First-principles data

Task: estimate the harmonic transition-state theory on optB88-vdW//rev-vdW-DF2 result for the reaction Al(CH3)3* → Al(CH3)2* + CH3* on Al-terminated θ-CuAl2(001) precovered with 15.7 Al per nm² (1.46 nm² cell) (remark: the same calculation in rev-vdW-DF2 missed its lab check on clean surfaces' barriers; the surface itself rearranges).
Answer: log10 of the reverse rate constant in s⁻¹ at 300 °C, per site at unit coverages 8.2 and log10 γ at 300 °C, γ = reaction probability per gas-surface collision 0.0